First-principles data

PBEsol run on a-SiO₂ (4.1 OH/nm²), band of the Si-O stretch of OH bonded to Si (mixed with the bend of OH bonded to Si; motion of the slab's own bonds; the higher in wavenumber of 2 such; one mode per cell) at the reacting site after the step O-H* + SiH3(NiPr2) → O-SiH3* + HNiPr2, 1.5 nm² surface cell (remark: not checked against measurements; one small patch, and a learned potential made the glass; the product may have lower forms) finished: integrated IR absorption intensity per cell, polarised along the surface normal = 1.4 km/mol